Computed values

The (100) surface of AlB2P2As [C2] (15.4 Å film) was studied in hybrid DFT (HSE06), where its EA equals 4.17 eV.
the (10-10) thallous bromide surface [#194] (11.6 Å thick) was studied in r²SCAN+rVV10+SOC, where its EA equals 2.92 eV.
Within r²SCAN+D3(BJ), the (010) surface of α-HGaO2 [Pnma] (7.4 Å film) is found to have an EA of 3.70 eV.
A sheet of CaTlTeI [R3m] (2 layers) was studied in HISS (remark: doubtful), where its EA equals 5.37 eV.